Calculated properties

AcNaPo2 (R-3m, #166) by HSEsol → electron effective mass 0.40 electron masses
CdZn2HgSe3Te (Cm) by TASK → electron effective mass 0.12 electron masses
AgClHgS (Pmma, #51) by BEEF-vdW → electron effective mass 0.37 electron masses
At4Au2Zn (I-42m, #121) by TASK → electron effective mass 0.12 electron masses